DFT results

LaRh2Al3 (P6/mmm) by r2SCAN => DOS at EF 0.55 per eV per atom
cesium praseodymium neodymium telluride Cs3PrNd2Te6 (No. 12) by r²SCAN+rVV10 => effective hole mass parallel to a 0.42 m_0, hole eff. mass (b direction) 0.42 m_0, hole effective mass perpendicular to the ab plane 2.4 m_0